According to GGA-PBEsol, GeSi2 (Cm) (uniaxially strained by +1.6% along [010], zero transverse strain) (remark: doubtful: the gap is so narrow that the bands may be inverted) has an effective mass of electrons of 0.24 mₑ.
According to GGA-PBE, KLiTa2O6 (R3) (pressure: 9 GPa) has an effective mass of electrons of 0.93 mₑ.
According to LAK, hafnium oxide (C2/m) has an effective mass of electrons of 2.45 mₑ.
According to GGA-PBEsol, CaZnSi2O6 clinopyroxene has an effective mass of electrons of 0.40 mₑ.
At the GGA-PBE level, K4ZnP2 (R-3m) (+1.5% shear, axes [0001] and [1-100]) shows an effective mass of electrons of 0.27 mₑ.
At the GGA-PBE level, BiAl3O6 (R3) shows an effective mass of electrons of 0.63 mₑ.
At the GGA-PBE level, zirconia (Pca2_1) (+1% isotropic strain within the (001) plane) (remark: doubtful) shows an effective mass of electrons of 2.02 mₑ.
According to WC, wurtzite MgO (P63mc) (on the lattice of ZnO) has an effective mass of electrons of 0.34 mₑ.